cubic perovskite SrTiO3, Mo substitutional on Sr
functional: G0W0 from r2SCAN + r2SCAN relaxation energies
remark: less sure for a partly filled d or f shell; a charge may not be stable; the host's gap is unsure; not converged with the cell's size; not checked against measurements
(+4/+3) thermodynamic transition level above the valence band edge: 1.95 eV

S-substitutional As in freestanding ML 1T-HfS2
functional: dielectric-dependent range-separated hybrid r2SCAN
remark: such values missed their lab check
(+2/+1) thermodynamic transition level above the valence band edge: 0.93 eV
(+2/+1) thermodynamic transition level below the conduction band edge: 2.13 eV
absolute (+2/+1) transition level (vacuum level = 0): -6.57 eV
(+1/0) thermodynamic transition level above the valence band edge: 1.15 eV
(+1/0) thermodynamic transition level below the conduction band edge: 1.91 eV
absolute (+1/0) transition level (vacuum level = 0): -6.35 eV

zinc-blende BP, Y substitutional on B
functional: HSE06 hybrid DFT
(+1/0) thermodynamic transition level above the valence band edge: 0.84 eV
(+1/0) thermodynamic transition level below the conduction band edge: 1.12 eV

ferroelectric LiNbO3 (R3c), interstitial P
functional: DD-RSH-CAM
remark: a lower state may be missing; this method missed its lab check
(+3/+2) thermodynamic transition level above the valence band edge: 5.07 eV
(+3/+2) thermodynamic transition level below the conduction band edge: 1.22 eV

alpha-quartz SiO2 (P3221, No. 154), vanadium substitutional on Si
functional: HSE06 hybrid DFT
remark: less sure for a partly filled d or f shell; the host's gap may be too narrow; this method missed its lab check
(+1/0) thermodynamic transition level above the valence band edge: 2.87 eV
(+1/0) thermodynamic transition level below the conduction band edge: 4.96 eV
(0/-1) thermodynamic transition level above the valence band edge: 4.87 eV
(0/-1) thermodynamic transition level below the conduction band edge: 2.95 eV

substitutional Sn on the Mo site in freestanding 2H-MoTe2 monolayer
functional: r2SCAN+rVV10+SOC
remark: such values missed their lab check
(-1/-2) thermodynamic transition level above the valence band edge: 1.28 eV
(-1/-2) thermodynamic transition level below the conduction band edge: -0.25 eV
absolute (-1/-2) transition level (vacuum level = 0): -3.66 eV

monoclinic ZrO2 (P21/c, No. 14), Re substitutional on Zr, lowest-energy configuration for each charge state
functional: DD-r2SCAN
remark: not checked against measurements
(+1/0) thermodynamic transition level above the valence band edge: 3.29 eV
dε(+1/0)/dP, referenced to the VBM: 41 meV/GPa
pressure coefficient of the depth of the (+1/0) charge transition level below the conduction band edge: -39 meV/GPa

HfSiO4 (I41/amd, No. 141), H substitutional on O
functional: G0W0 from r2SCAN + r2SCAN relaxation energies
remark: the carriers may be the host's own; the host's gap may be too narrow; the carriers probably lie mostly on the host's atoms; not converged with the cell's size; not checked against measurements
(+1/-1) thermodynamic transition level above the valence band edge: 6.09 eV

B-Nb2O5, Ru at an interstitial site
functional: HSE06 hybrid DFT
remark: a lower state may be missing; less sure for a partly filled d or f shell; a charge may not be stable; an unsure finite-size correction; the carriers may be the host's own; the host's gap is unsure; this method missed its lab check
(+6/+5) thermodynamic transition level above the valence band edge: 0.21 eV
(+6/+5) thermodynamic transition level below the conduction band edge: 3.96 eV

α-GaN, Re substitutional on Ga, net spin moment: 0 μB for charge +4, 1 μB for charge +3
functional: DD-r2SCAN
remark: an unsure charge correction
(+4/+3) thermodynamic transition level above the valence band edge: 0.36 eV
(+4/+3) thermodynamic transition level below the conduction band edge: 3.33 eV

ordered Hf0.5Zr0.5O2 (Pc, No. 7), vacancy-H pair (V_{O}–H_{i}), atomically ordered alloy, global-minimum geometry for each charge state q
functional: DD-r2SCAN
remark: not checked against measurements
(-2/-3) thermodynamic transition level above the valence band edge: 5.89 eV
dε(-2/-3)/dP, referenced to the VBM: 12 meV/GPa
pressure coefficient of the depth of the (-2/-3) charge transition level below the conduction band edge: 1 meV/GPa

ordered Sc0.125Al0.875N (Cm, No. 8), P at an interstitial site, alloy with an ordered atomic arrangement
functional: DD-RSH-CAM
remark: a lower state may be missing; the guest may have taken a host atom's site; an unsure finite-size correction; this method missed its lab check
(+5/+3) thermodynamic transition level above the valence band edge: 1.88 eV
(+5/+3) thermodynamic transition level below the conduction band edge: 4.13 eV

extra Cu atom in densified amorphous SiO2, most stable site in each amorphous cell, cell-averaged
functional: HSE06 on r2SCAN geometries
remark: not checked against measurements; the glass is a bond-switching model
(+2/+1) thermodynamic transition level above the valence band edge: 1.37 eV
(+1/-1) thermodynamic transition level above the valence band edge: 5.16 eV

3R-MoS2 (R3m), H on S's site, on the 3a site with 3 Mo neighbours at a mean 2.40 Å
functional: HSE06 hybrid DFT
remark: this method missed its lab check
(0/-1) thermodynamic transition level above the valence band edge: 0.61 eV
(0/-1) thermodynamic transition level below the conduction band edge: 0.73 eV

(Ta_WV_S) pair in suspended monolayer 2H-WS2
functional: dielectric-dependent range-separated hybrid r2SCAN
remark: such values missed their lab check
(0/-1) thermodynamic transition level above the valence band edge: 0.97 eV
(0/-1) thermodynamic transition level below the conduction band edge: 1.96 eV
absolute (0/-1) transition level (vacuum level = 0): -5.46 eV

m-HfO2, O-O pair (O_{i}–O_{i}), lowest-energy configuration for each charge state
functional: DD-r2SCAN
remark: not checked against measurements
(+2/+1) thermodynamic transition level above the valence band edge: 1.45 eV
dε(+2/+1)/dP, referenced to the VBM: 6 meV/GPa
pressure coefficient of the depth of the (+2/+1) charge transition level below the conduction band edge: 2 meV/GPa

As2Se3 (C2/m, No. 12), P substitutional on As, 4i Wyckoff site, 3 Se neighbours, mean distance 2.47 Å
functional: r2SCAN+rVV10 with HSE06 band edges
remark: a charge may not be stable; the carriers may be the host's own; this method missed its lab check
(-2/-4) thermodynamic transition level above the valence band edge: 0.96 eV
(-2/-4) thermodynamic transition level below the conduction band edge: 0.10 eV

wurtzite BeO (P63mc, No. 186), F substitutional on O, lowest-energy configuration for each charge state
functional: HSE06 hybrid DFT
remark: not checked against measurements
(+1/-1) thermodynamic transition level above the valence band edge: 7.83 eV
dε(+1/-1)/dP, referenced to the VBM: 22 meV/GPa
pressure coefficient of the depth of the (+1/-1) charge transition level below the conduction band edge: 28 meV/GPa

alpha-Ga2O3 (R-3c), P on O's site
functional: G0W0 from r2SCAN + r2SCAN relaxation energies
remark: an unsure finite-size correction; a charge may not be stable; the host's gap may be too narrow; not converged with the cell's size; not checked against measurements
(+5/+4) thermodynamic transition level above the valence band edge: 2.63 eV
(+4/+3) thermodynamic transition level above the valence band edge: 2.69 eV

O at an interstitial site in amorphous Ga-Zn oxide (Ga:Zn = 2:1 at. ratio), at a site where it relaxes in charge state 0 to a peroxide ion, with O–Ga bonds of 2.06 and 2.22 Å on one O and 1.95 and 2.08 Å on the other
functional: HSE06 hybrid DFT
remark: a learned potential made the glass; not checked against measurements, and a related check on crystals missed; one site in one model
(0/-2) thermodynamic transition level above the valence band edge: 1.49 eV

O-site N in amorphous In-Zn mixed oxide ([In]:[Zn] = 1:1), first shell of the O site before the defect is introduced: Zn at 1.95 Å, In at 2.05 and 2.11 Å
functional: HSE06 hybrid DFT
remark: a learned potential made the glass; not checked against measurements, and a related check on crystals missed; one site in one model
(+1/-1) thermodynamic transition level above the valence band edge: 1.86 eV

wurtzite CdS, As substitutional on Cd
functional: r2SCAN+rVV10 with HSE06 band edges
remark: a charge may not be stable; an unsure finite-size correction
(+3/+2) thermodynamic transition level above the valence band edge: 0.08 eV
(+3/+2) thermodynamic transition level below the conduction band edge: 2.15 eV

Hf-substitutional W in freestanding ML 1T-HfSe2
functional: HSE06 hybrid DFT
remark: such values missed their lab check
(+2/+1) thermodynamic transition level above the valence band edge: -0.29 eV
(+2/+1) thermodynamic transition level below the conduction band edge: 1.65 eV
absolute (+2/+1) transition level (vacuum level = 0): -6.42 eV
(+1/0) thermodynamic transition level above the valence band edge: 0.16 eV
(+1/0) thermodynamic transition level below the conduction band edge: 1.20 eV
absolute (+1/0) transition level (vacuum level = 0): -5.98 eV

W on Se's site in free-standing monolayer WSe2 (2H) under 4% biaxial tension
functional: dielectric-dependent range-separated hybrid r2SCAN
remark: such values missed their lab check
(+2/+1) thermodynamic transition level above the valence band edge: -0.22 eV
(+2/+1) thermodynamic transition level below the conduction band edge: 2.18 eV
absolute (+2/+1) transition level (vacuum level = 0): -6.07 eV
(+1/0) thermodynamic transition level above the valence band edge: 0.63 eV
(+1/0) thermodynamic transition level below the conduction band edge: 1.32 eV
absolute (+1/0) transition level (vacuum level = 0): -5.21 eV

OH_Se substitutional complex in monolayer 1T-ZrSe2 without substrate
functional: rev-vdW-DF2
remark: depends on the cell's size; one charge is never the lowest in HSE06 (negative U); such values missed their lab check
(0/-1) thermodynamic transition level above the valence band edge: 0.40 eV
(0/-1) thermodynamic transition level below the conduction band edge: 0.05 eV
absolute (0/-1) transition level (vacuum level = 0): -5.36 eV

O-for-Se substitution in suspended single-layer GeSe with puckered (phosphorene-like) structure
functional: r2SCAN+rVV10+SOC
remark: one charge is never the lowest in HSE06 (negative U); such values missed their lab check
(0/-1) thermodynamic transition level above the valence band edge: 1.76 eV
(0/-1) thermodynamic transition level below the conduction band edge: -0.19 eV
absolute (0/-1) transition level (vacuum level = 0): -3.21 eV

β-Si3N4, Pd substitutional on Si, net spin moment: 2 μB for charge -2, 1 μB for charge -3
functional: r2SCAN meta-GGA
remark: this method missed its lab check
(-2/-3) thermodynamic transition level above the valence band edge: 3.37 eV
(-2/-3) thermodynamic transition level below the conduction band edge: 1.62 eV

wurtzite AlN, Be-vacancy pair (Be_{Al}–V_{Al}), net spin moment: 0 μB for charge -2, 1 μB for charge -3
functional: r2SCAN meta-GGA
remark: the spin is unsure; may be a broken-symmetry spin state; the pair isn't bound at some charges; this method missed its lab check
(-2/-3) thermodynamic transition level above the valence band edge: 2.35 eV
(-2/-3) thermodynamic transition level below the conduction band edge: 2.56 eV

single Ga impurity in organosilicate low-k glass (SiCOH) with one methyl group for each three Si, most stable site in each amorphous cell, cell-averaged
functional: r2SCAN meta-GGA
remark: not checked against measurements; the glass is a bond-switching model; inside a band
(+2/+1) thermodynamic transition level above the valence band edge: -0.12 eV

nitrogen-on-oxygen substitutional defect in InGaZnO4 (amorphous, 3 K/ps cooling), on a host O site, original nearest neighbours Ga (1.84 Å), Ga (1.86 Å) and In (2.20 Å)
functional: HSE06 hybrid DFT
remark: a learned potential made the glass; not checked against measurements, and a related check on crystals missed; one site in one model; includes a lasting rearrangement of the glass
(+1/-1) thermodynamic transition level above the valence band edge: 1.48 eV

α-Al2O3, Rh substitutional on Al
functional: r2SCAN with HSE06 band edges
remark: less sure for a partly filled d or f shell; a charge may not be stable; an unsure finite-size correction; the carriers may be the host's own; the host's gap may be too narrow
(+3/+2) thermodynamic transition level above the valence band edge: 0.23 eV
(+3/+2) thermodynamic transition level below the conduction band edge: 7.87 eV

zircon (ZrSiO4), La substitutional on Zr, lowest-energy configuration for each charge state
functional: HSEsol
remark: not checked against measurements
(+1/0) thermodynamic transition level above the valence band edge: 0.12 eV
dε(+1/0)/dP, referenced to the VBM: -2 meV/GPa
pressure coefficient of the depth of the (+1/0) charge transition level below the conduction band edge: 27 meV/GPa